triclinic Mg7HgCd8Te4Se12(012) slab (P1, No. 1); r2SCAN; surface energy σ 0.4 J/m^2